First-principles data

Co₂SmC₂ in I4/mmm was studied in r2SCAN meta-GGA (remark: 4f moments left out), where its total magnetic moment per atom equals 0.0 μB per atom.
Within r2SCAN meta-GGA, PbZnP₁₄ in Pnma is found to have a total magnetic moment per atom of 0.0 μB per atom.
HgCu₂I₄ in P4̄2m was studied in r2SCAN meta-GGA, where its total magnetic moment per atom equals 0.0 μB per atom.
Within r2SCAN+rVV10, BrCl in Aem2 is found to have a total magnetic moment per atom of 0.0 μB per atom.
Au₃K₃P₂ in R3̄m was studied in r2SCAN meta-GGA, where its total magnetic moment per atom equals 0.0 μB per atom.
Within r2SCAN meta-GGA, PbBeGeO4 in R3 is found to have a total magnetic moment per atom of 0.0 μB per atom.
Within r2SCAN meta-GGA, SnNbScB₂ in P3m1 is found to have a total magnetic moment per atom of 0.0 μB per atom.
Within r2SCAN meta-GGA, ZnNaP in P4/nmm is found to have a total magnetic moment per atom of 0.0 μB per atom.
Within r2SCAN meta-GGA, Ga₂Hf in Imma is found to have a total magnetic moment per atom of 0.0 μB per atom.
Within r2SCAN+D4, LuHS in P6₃/mmc is found to have a total magnetic moment per atom of 0.0 μB per atom.
Au₃MgLi₂ in P3̄m1 was studied in r2SCAN meta-GGA, where its total magnetic moment per atom equals 0.0 μB per atom.
Ni₂NbScP₂ in P2₁/m was studied in r2SCAN meta-GGA, where its total magnetic moment per atom equals 0.0 μB per atom.
Within r2SCAN meta-GGA, BeCsSb in P6₃/mmc is found to have a total magnetic moment per atom of 0.0 μB per atom.
ZrSbAs in P4/nmm was studied in r2SCAN meta-GGA, where its total magnetic moment per atom equals 0.0 μB per atom.
Within HSE06 hybrid DFT, CdCuGeSi₂As₅ in P1 is found to have a total magnetic moment per atom of 0.0 μB per atom.
CoLi₂N in P6/mmm was studied in r2SCAN meta-GGA, where its total magnetic moment per atom equals 0.0 μB per atom.